* BiMgRb (P4/nmm, no. 129), Va(Rb)⁰ defect, supercell size: 24 atoms, reference: pure elements: BLYP (remark: doubtful: it includes the strain energy of another functional's geometry) defect formation energy 1.11 eV
* ordered Hf0.5Ti0.5Mn2 (F-43m, no. 216), Hf(Ti)⁰ defect, supercell size: 24 atoms, reference: pure elements: r²SCAN (remark: doubtful) defect formation energy 0.09 eV